Simulation summary

With hybrid DFT (HSE06), we obtain for a thin film exposing the (10-10) face of Cu5Al (~8 Å thick ({11-20} of the parent hexagonal lattice)) a density of states within about 0.2 eV of the Fermi energy of 0.248 states/eV per atom. Calculations on a bismuth-on-germanium substitution in CaGeP2O8 [C2/c] (on 1 of 4 sublattice sites) with DFT-PBEsol yield a total magnetic moment per cell of 1 Bohr magnetons and a maximum local spin moment of 0.143 Bohr magnetons. With DFT (r2SCAN), we obtain for the YCuAs2 (100) surface [I4/mmm] (9.6 Å thick) an average nearest-neighbor distance ⟨d_NN⟩ of 2.592 Å, a z_max − z_min of the slab's atomic positions of 8.218 Å and a minimum atomic pair distance r_min of 2.303 Å. Calculations on Fe5Ni [C2/m] with PBEsol+SOC (remark: not the ground state) yield a net spin moment of 0.41 μB/atom.